First-principles data

We ran r2SCAN+rVV10 on α-PbO2-phase TiO2 with 1 Dy on the Ti sublattice and 1 F on the O sublattice per 8-f.u. supercell (minimum-energy configuration among those examined, at zero applied stress) (remark: this method missed its lab check; the α-PbO2-type cell is partly reconstructed; these methods wrongly put other TiO2 phases below rutile; the α-PbO2-type cell's phonons weren't tested) and found that its relative energy (rutile = 0) is -48.6 meV per formula unit.